First-principles data

Q: What does RPBE-D3//r2SCAN+rVV10 give for InMe3 adsorbed on hydroxylated hexagonal La2O3(0001), with 10.0 OH per nm² (molecular adsorbate, areal density 0.83 nm⁻²) (remark: not checked against measurements; one of several forms of this termination; the surface is metastable, as it has a lower form; a bond of the surface opens)?
A: The adsorption energy (negative if bound) is -1.41 eV.

Task: estimate the HISS result for F on O's site in amorphous In-Ga-Zn oxide (In:Ga:Zn = 3:1:1) (at an O site originally bonded to In at 2.06 Å, In at 2.06 Å, In at 2.17 Å) (remark: a learned potential made the glass; not checked against measurements; one site in one model).
Answer: (-/+) defect level below the bottom of the conduction band -0.18 eV

Q: What does HSE06 on r2SCAN geometries give for an O atom (bonded to 1 In, 1 Ga and 1 Zn; to 1 In, 1 Ga and 2 Zn without the defect; 2.98 Å from the defect) at an O vacancy (charge +2; the missing O was bonded to 1 In and 3 Zn; nearest metals Zn at 2.2 Å, In at 2.2 Å, Zn at 2.4 Å, Zn at 2.5 Å and Zn at 3.3 Å) in amorphous InGaZnO4 (remark: such values missed their lab check; a learned potential made the glass)?
A: The ¹⁷O C_Q is 5.60 MHz.

Task: estimate the HSE06 result for fluorine at an interstitial site in monoclinic As2Se3 (P21/c) (chemical potentials referenced to the elemental phases) (remark: a lower state may be missing; not checked against measurements).
Answer: defect formation enthalpy with the Fermi energy at midgap -1.73 eV, q minimizing the formation energy E_f(q) at E_F = E_g/2 above the VBM -1 e, formation energy (charge +1, Fermi level at VBM) -2.17 eV and formation energy (charge -1, Fermi level at VBM) -0.70 eV

Task: estimate the a collision-limit estimate on PBE0-D3(BJ) result for the gas-phase reaction Fe(CO)4(CNMe) → Fe(CO)4 + CNMe (CNMe: methyl isocyanide) (remark: not checked against measurements; a ground state's spin is unsure).
Answer: log10 of an upper bound on the high-pressure rate constant in s⁻¹ at 200 °C -0.7, log10 of an upper bound on the high-pressure rate constant in s⁻¹ at 300 °C 2.7 and log10 of an upper bound on the high-pressure rate constant in s⁻¹ at 400 °C 5.2

Task: estimate the PBEsol on HSE06 geometries result for platinum at an interstitial site in α-quartz SiO2 (P3221) (charge -1, spin 1/2, about C1 symmetry, nucleus: O with 2 Si at 1.61 Å, 2.81 Å from the atom with the most spin) (remark: this charge is never the stable one).
Answer: isotropic part of the ¹⁷O hyperfine tensor -10.3 MHz, ¹⁷O anisotropic HFCC A_aniso (A∥ = A_iso + 2A_aniso) -1.33 MHz, C_Q(¹⁷O) -5.47 MHz and local spin population from Voronoi analysis 0.015 electrons

Task: estimate the B2GP-PLYP-D3(BJ)//ωB97X-D3(BJ) result for gaseous SnMe2 (name: dimethyltin) (remark: not checked against measurements).
Answer: ionization energy without geometry relaxation 7.99 eV, IE_ad 7.66 eV, vertical EA 0.62 eV, adiabatic electron affinity (EA_a) 0.71 eV and vertical detachment energy of the anion 0.72 eV

Q: What does LDA give for wurtzite GaN doped with 33.3% In on the cation sites ((0001) film, +1% biaxial strain, Ga32In16N48 SQS cell, homogeneous polarization switching via the h-BN-like structure) (remark: not checked against measurements)?
A: The ferroelectric switching barrier is 475.4 meV per formula unit, the relative energy of the reversed state (initial state = 0, dopants not redistributed) is 0.1 meV per formula unit and the spontaneous polarization P_s (half the switched charge along c) is 122.4 μC/cm2.

Task: estimate the ωB97M-V//ωB97X-D3(BJ) result for the gas-phase dissociative electron attachment e⁻ + ZrCl4(OMe2) → ZrCl3(OMe2) + Cl⁻ (remark: not checked against measurements).
Answer: thermodynamic threshold (T = 0 K) 1.09 eV

Q: What does HSE06 on r2SCAN geometries give for a Ga atom (bonded to 4 O; 3.56 Å from the defect) at an O vacancy (charge +2; the missing O was bonded to 1 In, 1 Ga and 2 Zn; nearest metals Zn at 1.9 Å, In at 2.4 Å, Zn at 2.8 Å, Ga at 2.8 Å and Ga at 3.6 Å) in a-In–Ga–Zn–O with cation ratio In:Ga:Zn = 2:1:1 (remark: such values missed their lab check; a learned potential made the glass; includes a lasting rearrangement of the glass)?
A: The quadrupole interaction constant C_Q of the ⁷¹Ga nucleus is -14.3 MHz.

Q: What does r2SCAN+rVV10 give for the reaction H* + H* → H2(g) (recombinative desorption) at neighbouring atoms of two dimers in one row (Ge-H and Ge-H) on H-terminated Ge(001)-(2×1) with a single As atom as the dimer partner of the first atom (bare As (no H), cell area 2.56 nm²) (remark: this method missed its lab check on barriers)?
A: The E_act is 1.64 eV and the activation energy of the reverse reaction starting from the adsorbed products is 0.16 eV.

Task: estimate the PBE0-D3(BJ)//ωB97X-D3(BJ) result for dissociative electron attachment to gas-phase LaBr2(NH2) forming NH2⁻ and LaBr2 (remark: not checked against measurements).
Answer: thermodynamic threshold (T = 0 K) 3.59 eV

Task: estimate the B3LYP-D4/C-PCM with no outer waters result for the aqueous [Fe(C2H3N3)(H2O)5]²⁺ ion (octahedral, quintet, ligand bound by 1 ring N, protonated at ring N; ligand, in any protonation state: 1,2,4-triazole).
Answer: Fe-N(ring) coordination bond length 2.132 angstrom, distance from Fe to the nearest coordinated water oxygen 2.161 angstrom and longest Fe–water bond distance 2.186 angstrom

Q: What does binary-encounter-Bethe (BEB) theory on Hartree-Fock orbitals with an ωB97M-V threshold give for gaseous SbI (name: antimony monoiodide) (remark: not checked against measurements)?
A: The total cross section for ionization by electron impact at 10 eV is 0.735 Å², the total cross section for ionization by electron impact at 12 eV is 2.03 Å², the total cross section for ionization by electron impact at 15 eV is 4.28 Å², the total cross section for ionization by electron impact at 20 eV is 6.93 Å², the total cross section for ionization by electron impact at 30 eV is 9.63 Å² and the total cross section for ionization by electron impact at 50 eV is 10.7 Å².

Task: estimate the optB88-vdW//r2SCAN+rVV10 result for the reaction [C4H9S]* + Mo(NtBu)2(NMe2)2 → NMe2* + [C4H9S]Mo(NtBu)2(NMe2) (Mo(NtBu)2(NMe2)2 = bis(tert-butylimido)bis(dimethylamido)molybdenum) at a full inhibitor layer of butanethiol (bound by BuSH → C4H9S* + ½ H2; 5.6 per nm²), less one molecule per cell, on pristine (100) surface of TiN (slab cell with a surface area of 1.78 nm²) (remark: not checked against measurements; from a constrained structure, not a true saddle; its electronic state is in doubt; the reference layer relaxed to a lower form).
Answer: E_a from the adsorbed state 6.10 eV

Q: What does r2SCAN on r2SCAN+rVV10 geometries give for a C atom (in CH3In; bonded to 3 H and In) of reacted InMe3 (split into CH3In (on Si) and 2 × CH3 (on Si)) on H-terminated Si(100)-(2×1) (one H per dimer atom) (surface coverage 0.85 nm⁻²) (remark: other products may be lower)?
A: The ground-state QTAIM charge of C is -0.37 e, the Bader charge of C with the core hole (hole charge included) is -1.22 e and the increase in the adsorbate's Bader electron population with the core hole (an overestimate of the charge transfer) is 0.48.